DFT results

Q: What does PET-MAD-S 1.6+D3(BJ) (machine-learned potential) give for orthorhombic AlB$_{7}$N$_{4}$P$_{4}$ in No. 25?
A: The formation energy from the elements is -0.49 eV per atom.

Q: What does DFT (PBEsol) give for tetragonal VMnN in No. 119 (remark: doubtful: it includes the strain energy of another functional's geometry)?
A: The formation energy from the elements is -0.69 eV per atom.